Simulation summary

[r2SCAN+rVV10] cubic CsK₂Sb: rms vibrational amplitude of cesium along a single axis at T = 0 K = 0.059 angstrom, rms vibrational amplitude of potassium along a single axis at T = 0 K = 0.069 angstrom, rms vibrational amplitude of antimony along a single axis at T = 0 K = 0.048 angstrom
[HSE06] BaLa₂Sc₂O₇ (P4₂/mnm): high-frequency dielectric constant ε∞ = 4.15, refractive index n = 2.04, optical birefringence = 0.006, reflectance R (hν < Eg) = 0.116, electronic polarisability = 21.4 Å³ per formula unit
[r2SCAN+U] Mn(SO₂)₂(AsF₆)₂ (Fdd2): ΔE_hull = 27 meV atom⁻¹, theoretical density = 3.02 g/cm³
[r2SCAN+rVV10 and r2SCAN] AgAlSiSe₄ (I4̄) (remark: signs depend on the cell's orientation): piezoelectric strain tensor component d14 = 6.3 pC/N, piezoelectric strain tensor component d15 = -2.3 pC/N, piezoelectric strain tensor component d31 = -1.7 pC/N, piezoelectric strain tensor component d36 = 3.4 pC/N
[r2SCAN] langasite-type Ca₃Ga₃TaSi₂O₁₄: frequency of the highest phonon mode = 1041 cm-1, maximum ωLO(Γ) = 1039 cm-1, phonon band center = 407 cm-1, Debye temperature from the mean phonon frequency = 781 K, maximum phonon gap = 75 cm-1, zero-point energy = 75.7 meV atom⁻¹
[r2SCAN+rVV10 and r2SCAN] PbV₂O₆ (C2/m): hole Fröhlich coupling constant = 5.65, effective LO phonon energy ħω_LO = 52 meV
[r2SCAN+rVV10 and r2SCAN] Ca4Sb2Te (I-42d) (remark: signs depend on the cell's orientation): piezoelectric strain tensor component d14 = 8.2 pC/N, piezoelectric strain tensor component d36 = 9.8 pC/N
[r2SCAN+U] SrMo₃O₆(PO₄)₂ (P2₁/m), at 300 K: frequency at which the normalised accumulated lattice thermal conductivity reaches 50% = 49 cm-1, frequency at which the normalised accumulated lattice thermal conductivity reaches 90% = 224 cm-1
[r2SCAN+U] CuCr(PO₄)₂ (P2₁/m), at 600 K: force from third-order IFCs as % of that from second-order IFCs at classical thermal displacements = 19, four-phonon share of heat-carrying phonon scattering in per cent = 12, 100 × κC/(κP + κC) = 12
[r2SCAN+rVV10] In4As3P (P-43m), at 300 K: median mean free path of heat carriers = 720 nm, median phonon group velocity (heat-carrying modes) = 2.2 km s⁻¹, median relaxation time τ of the heat carriers = 340 ps
[r2SCAN+rVV10] Ba₃SrCa₂Te₆ (C2/m): rms vibrational amplitude of barium along a single axis at T = 298 K = 0.110 angstrom, rms vibrational amplitude of strontium along a single axis at T = 298 K = 0.108 angstrom, rms vibrational amplitude of calcium along a single axis at T = 298 K = 0.117 angstrom, rms vibrational amplitude of tellurium along a single axis at T = 298 K = 0.108 angstrom
[r2SCAN with spin–orbit coupling] TlVO3 (Pbcm), holes: Seebeck coefficient at 900 K and a carrier concentration of 1e+18 cm⁻³ = 811 μV/K, Seebeck coefficient at 900 K and a carrier concentration of 1e+19 cm⁻³ = 613 μV/K, Seebeck coefficient at 900 K and a carrier concentration of 1e+20 cm⁻³ = 414 μV/K, Seebeck coefficient at 900 K and a carrier concentration of 1e+21 cm⁻³ = 216 μV/K